1. Ga6InN7 [R-3m], at 6 GPa: BLYP electron effective mass 0.23 m_e
2. CdZnSn2O6 [R3], -0.8% biaxial strain in the (0001) plane: LDA calculated band gap 1.0 eV